| crystal | symmetry | case | theory | aggregate shear-wave velocity VS [km/s] | elastic-constant Debye temperature TD [K] | measured |
|---|---|---|---|---|---|---|
| Mg2NiAgSb2 | P-4m2, no. 115 | - | PBEsol | 2.476 | 301.7 | - |
| LiNiH2 | P4/mmm, no. 123 | - | PET-OMAD-S (machine-learned potential) | 4.484 | 806.0 | - |
| HgMgSeTe | Pmm2, no. 25 | - | PBEsol | 1.508 | 161.6 | - |
| Ba2SeS | P4/mmm, no. 123 | - | PBEsol | 2.261 | 231.9 | - |
| BeZnSe2 | R3m, no. 160 | (0001) in-plane biaxial strain of +1% | PBEsol | 2.750 | 336.4 | - |
| zinc-blende CdS | F-43m | - | PBE | 1.949 | 220.2 | CdS (P63mc): transverse speed of sound = 1.76 km/s; CdS (wurtzite, P63mc): Debye temperature = 219 K (0 K) |
| aluminum niobate | C2/c, no. 15 | - | LDA | 4.459 | 709.2 | - |
| HfZrSi2O8 | I-4m2, no. 119 | - | PBEsol | 4.277 | 643.2 | - |
| BaHgO2 | R-3m, no. 166 | (0001) in-plane biaxial strain of -0.5% | PBEsol | 1.335 | 157.6 | - |
| MgZnAl4O8 | F-43m, no. 216 | - | PET-OMAD-S (machine-learned potential) | 5.044 | 788.9 | - |
| B2NP | P-4m2, no. 115 | - | optB88-vdW | 8.205 | 1290 | - |
| InAlN2 | R3m | - | PBEsol | 3.701 | 524.9 | - |
| Be2TeS | P-4m2, no. 115 | - | PET-OMAD-S (machine-learned potential) | 3.465 | 436.0 | - |
| La3CdHg2 | P-3m1, no. 164 | - | PET-MAD-S 1.6 (machine-learned potential) | 1.074 | 116.8 | - |
| K4Li4Te3S | I4mm, no. 107 | - | PBEsol | 2.077 | 227.7 | - |
| RbK3Br4 | Pm-3m, no. 221 | - | PBEsol | 1.617 | 161.6 | - |